Calculated properties

[r2SCAN meta-GGA] Pd5Se2 in P-1, sulfur replacing selenium, on 1 of 8 sublattice sites: lattice parameter a = 5.524 angstrom, lattice parameter b = 6.056 angstrom, unit-cell edge length c = 7.475 angstrom, mean distance between the dopant and its 7 nearest neighbours = 2.459 angstrom, relative change in volume per atom = -0.855 %
[SCAN] Sn2Ge3SeTe4 in Imm2: calculated band gap = 0.00 eV
[MS1] TiNiAs (001) in Pnma, d_slab = 10.6 Å: workfunction = 3.79 eV
[DFT-LDA] MgAg3Zn3 (0001) in P6_3/m, d_slab = 9.0 Å (remark: doubtful: it includes the strain energy of another functional's geometry): surface energy γ = 1.46 J/m2
[HSE06 hybrid DFT] Cs2OsO2F4 (010) in C2/m, d_slab = 6.3 Å: calculated E_g (direct) = 3.202 eV
[r2SCAN meta-GGA] Y2Ag2S2TeSe in P1: B_0 = 62 GPa
[DFT (PBEsol)] SrMg2Pd in Cmcm, neutral Sr vacancy, 32-atom cell: electronic density of states near the Fermi level (within about 0.4 eV) = 0.526 states/eV per atom
[AM05] Ta2Nb6AsP7 in Amm2: calculated energy of the lowest unoccupied state relative to the highest occupied state = 0.000 eV
[HSE06 hybrid DFT] BaNiO2 (100) in Cmcm, d_slab = 5.6 Å: calculated E_g (direct) = 1.921 eV
[r2SCAN meta-GGA] RuRh8 in I4/mmm: formation energy from the elements = 0.00 eV atom⁻¹
[rev-vdW-DF2] Mg4YPt5 (110) in P4/mmm, d_slab = 9.4 Å: electronic density of states near the Fermi level (within about 0.2 eV) = 0.243 states/eV per atom
[DFT (PBEsol)] Mg6RhPt in C2/m, neutral rhodium vacancy, 32 atoms per supercell: electronic density of states near the Fermi level (within about 0.4 eV) = 0.374 states/eV per atom
[DD-r²SCANH] ScAlO3 perovskite in Pnma, Lu substituting for Sc, 1 in 8: calculated largest energy gap near the Fermi level = 7.620 eV, calculated energy of the lowest unoccupied state relative to the highest occupied state = 7.620 eV
[r2SCAN meta-GGA] BaZn2Sb2 in P4/nmm (remark: doubtful): electronic density of states near the Fermi level (within about 0.2 eV) = 0.321 states/eV per atom
[r²SCAN+rVV10] Y4RhNi (010) in C2/c, d_slab = 13.1 Å: electronic density of states near the Fermi level (within about 0.2 eV) = 1.018 states/eV per atom
[r²SCAN+SOC] Hf2Zn2Ga (110) in Cmmm, d_slab = 4.0 Å: workfunction = 4.16 eV